With r2SCAN+rVV10, we obtain for LiVP₄O₁₂·6H₂O [P1̄] (remark: the magnetic order is undecided) a net magnetic moment μ of 0.1 μB/atom.
With r2SCAN meta-GGA, we obtain for MoV₂Ti [Immm] a net magnetic moment μ of 0.0 μB/atom.